RhMo2Te4 [P1, triclinic] by r2SCAN+rVV10 => V/N 25.3 Å³/atom
CuCrO3 [Im-3] by r2SCAN+U => shear modulus 102 GPa, elastic modulus 267 GPa
SbPS4 [P21, monoclinic] by r2SCAN+rVV10 => calculated density 3.16 g/cm3, cohesive energy E_c 3.40 eV atom⁻¹
BeGe2P2 [P1, triclinic] by r2SCAN+rVV10 => formation energy per atom -0.23 eV atom⁻¹